DFT results

[optB88-vdW//r²SCAN+rVV10] SiOCH, modeled as methylated amorphous SiO2 with 2.8 Si-CH3 and 1.4 OH per nm², inhibitor layer of butylamine (bound by BuNH2 + OH* → C4H10N* + H2O), cell footprint 1.45 nm² (remark: r2SCAN+rVV10 missed its lab check on layers' densities and losses; another form might fill its gaps; one patch of a glass that a learned potential made; the slab may have a lower form; this layer may not form): saturation coverage (until sites run out or further molecules gain over 0.6 eV less than the first) = 0.7 molecules per nm²